First-principles data

amorphous In-Ga-Zn-O (In:Ga:Zn = 2:3:1), O atom (bonded to 1 In and 2 Ga; 2.86 Å from the defect) at interstitial H (charge -1; as a hydroxyl; nearest metals Ga at 2.4 Å, Ga at 2.5 Å, In at 2.6 Å, Ga at 2.8 Å and In at 3.2 Å); DFT (r2SCAN) (remark: such values missed their lab check; a learned potential made the glass; the structure isn't a minimum in HSE06; metals trap two of the electrons, and in HSE06 such forms are almost never as stable as charge +1); ¹⁷O QCC (C_Q): 4.17 MHz; quadrupole asymmetry parameter η: 0.58
fourth transition state in the aqueous cleavage of the Si-Si bond of SiF2-Si on an edge of a ten-atom cage cut from silicon and capped with H, as on a (100) face (a cluster model of silicon) by acid hydrolysis with H3O⁺, 3 further explicit waters, etchant at 1 mol/L, associative path; at this point: H transfer; ωB97M-V/SMD//B3LYP-D4; net atomic charge of the silicon centre from intrinsic atomic orbitals: 1.65 e; leaving-silicon IAO charge: -0.32 e
the transition state of the gas-phase abstraction SiH2I2 + Br → SiHI2 + HBr, doublet path; ωB97X-D3(BJ); length of the breaking Si–H bond: 1.76 Å; Si–H Mayer BO (bond being broken): 0.44; bond-forming Br···H distance: 1.63 Å; Br–H Mayer bond order (forming bond): 0.55
interstitial N at the Σ5 (210)[001] symmetric tilt grain boundary in fcc Cu, one N atom per 0.14 nm² of boundary, pulled along its normal at 0 K with the lateral lattice held, 30-site bicrystal 3.6 Å across at its narrowest with boundaries 12 Å apart, strain counted from the clean bicrystal's length, tension positive; DFT (PBEsol) (remark: not fully relaxed; a rearranged structure's, as it has already given way in part); normal stress at 45% strain: 10.0 GPa
4H-SiC (P63mc), Ag on Si's site, 4H polytype, charge 0, spin 3/2, on the hexagonal site of Si, about C3v symmetry, nucleus: Si with 4 C at 1.84 to 1.89 Å, 3.11 Å from the atom with the most spin, mean of 6 alike; PBEsol on HSE06 geometries (remark: the isotropic part lacks core polarization); Fermi-contact hyperfine coupling a for silicon-29: 3.03 MHz; ²⁹Si anisotropic hyperfine parameter b (with A∥ = a + 2b): -0.33 MHz
amorphous In-Ga-Zn oxide (In:Ga:Zn = 5:1:3), O atom (bonded to 4 In; 2.78 Å from the defect) (the higher in coupling of 2 such) at an O vacancy (charge 0; the missing O was bonded to 4 In; nearest metals In at 1.8 Å, In at 1.9 Å, In at 1.9 Å, In at 3.6 Å and In at 3.7 Å); HSE06 on r2SCAN geometries (remark: such values missed their lab check; a learned potential made the glass); ¹⁷O QCC (C_Q): 2.49 MHz
the reaction Al(CH3)3* → Al(CH3)2* + CH3* on Al-terminated RuAl(100) precovered with 2.5 Me-amd per nm², 1.61 nm² cell, Me-amd: N,N'-dimethylacetamidinate; harmonic transition-state theory on r2SCAN+rVV10//rev-vdW-DF2 (remark: the same calculation in rev-vdW-DF2 missed its lab check on clean surfaces' barriers; the layer rearranges into a higher form than its reference, and a lower one may exist); log10 of the forward rate constant in s⁻¹ at 200 °C: 1.1; log10 of the forward rate constant in s⁻¹ at 300 °C: 3.2; log10 of the forward rate constant in s⁻¹ at 400 °C: 4.7; log10 of the reverse rate coefficient in s⁻¹ per surface site at 300 °C, for unit coverages of the reacting species: 5.0
orthorhombic dinickel silicide (#62), one Cl atom captured by the Si monovacancy, Cl next to 9 Ni; RPBE on rescaled r2SCAN geometries (remark: not checked against measurements; the small cell strains the interstitial, raising its energy); E_b of interstitial Cl to the vacancy (no ZPE, E_b > 0 for attraction): 3.82 eV; trapping energy of interstitial chlorine at the vacancy (positive if trapping is favourable, including r2SCAN zero-point energy): 3.84 eV
amorphous In-Ga-Zn-O (In:Ga:Zn = 3:1:1), In atom (bonded to 5 O at 2.06 to 2.17 Å), defect-free, quenched sample 5; HSE06 on r2SCAN geometries (remark: such values missed their lab check, which had only other elements; a learned potential made the glass; the sign means little, as η is near 1); ¹¹⁵In NQCC (C_Q): -193 MHz
gas-phase dissociation TiCl3(dmae) → TiCl2(dmae) + Cl, dmae: 2-dimethylaminoethoxo; B2GP-PLYP-D3(BJ)//ωB97X-D3(BJ) (remark: not checked against measurements); BDE(0 K): 3.67 eV
HfZrO4 (Pc), Ag on Hf's site, polar orthorhombic phase, Hf and Zr in alternate (001) planes, charge +1, spin 1, about C1 symmetry, nucleus: O with 2 Zr at 2.10 to 2.11 Å, 1 O at 2.19 Å and 1 Hf at 2.67 Å, 4.67 Å from the atom with the most spin; r2SCAN on HSE06 geometries (remark: a lower, rearranged state exists); electric quadrupole interaction constant eQV_zz/h of O-17: -8.98 MHz; net spin within the atom's Voronoi cell: 0.534 electrons
hexagonal lanthana (#164), F_O–Sr_La center, charge +1, spin 1/2, on the O site with 6 La at a mean 2.73 Å, about C1 symmetry, nucleus: O with 3 La at 2.34 to 2.49 Å and 1 Sr at 2.43 Å, 3.06 Å from the atom with the most spin; hybrid DFT (HSE06) (remark: a lower, rearranged state exists); ¹⁷O isotropic hyperfine coupling constant: -5.86 MHz; ¹⁷O anisotropic HFCC A_aniso (A∥ = A_iso + 2A_aniso): -8.28 MHz; electric quadrupole interaction constant eQV_zz/h of O-17: -1.55 MHz; η: 0.29; net spin within the atom's Voronoi cell: 0.047 electrons; spin-up minus spin-down s occupation in the atom's PAW sphere: 0.001 electrons
the reaction CoH(PF3)4* → Co(PF3)4* + H* on Si-terminated CoSi2(111) precovered with 6.1 Co per nm², 1.49 nm² cell; harmonic transition-state theory on optB88-vdW//rev-vdW-DF2 (remark: the same calculation in rev-vdW-DF2 missed its lab check on clean surfaces' barriers; an adsorbed state may be short-lived; the barrier may be far too high, as the path may not begin at the reactant's lowest pose; the program warned about an electronic state; only an estimate, as no saddle converged; may be too fast, as any rise to the separated fragments isn't counted); log10 of the forward rate constant in s⁻¹ at 200 °C: 6.6; log10 of the forward rate constant in s⁻¹ at 300 °C: 7.4; log10 of the forward rate constant in s⁻¹ at 400 °C: 8.0
clean GaSb (110), neutral In atom on Ga's site, 1.58 nm² cell; rev-vdW-DF2//r2SCAN+rVV10 (remark: r2SCAN+rVV10 missed its lab check); surface segregation energy from the 6th atomic layer, negative if favorable: -0.19 eV; E_seg (layer 6 → layer 2), negative if favorable: -0.12 eV; 6th-to-3rd-layer segregation energy, negative when segregation is favoured: 0.00 eV; segregation energy from the sixth to the fourth atomic layer, negative if favourable: -0.01 eV
amorphous In-Ga-Zn oxide (In:Ga:Zn = 1:3:6), Zn atom (bonded to 3 O at 1.85 to 1.89 Å), defect-free, quenched sample 5; DFT (r2SCAN) (remark: such values missed their lab check; a learned potential made the glass); electric quadrupole interaction constant C_Q(⁶⁷Zn): 60.7 MHz; quadrupole asymmetry parameter η: 0.06
a-SiCN:H (21 at.% H, Si46N32C26H28), reaction Si-H + H2 → Si-H + H2 of one molecule with one Si-H bond, at one 1.49 Å bond picked for a low transition state, with the attacked Si bonded to 1 H, 1 N and 2 C, and the leaving H to 1 Si; r2SCAN+rVV10 (remark: this method missed its lab check on reaction energies; the glass is a bond-switching model; this glass's gap and easiest reactions may be those of defects; an exchange, so it measures only a rearrangement of the glass); reaction free energy (25 °C, 1 bar of each gas, by-product in the gas phase): 0.00 eV; reaction free energy (400 °C, 1 bar of each gas, by-product in the gas phase): 0.00 eV; reaction free energy (900 °C, 1 bar of each gas, by-product in the gas phase): 0.00 eV